We ran HSE06 on r²SCAN+rVV10 geometries on a 6-layer MoS₂ stack with stacking sequence AbA CaC BcB CaC AbA BcB from bottom to top (stacking written from the bottom layer up, anion sites capitalized) (remark: not checked against measurements) and found that its CBM weight on layer 5 from the bottom is 0.00 % and its CBM weight on layer 6 from the bottom is 0.00 %.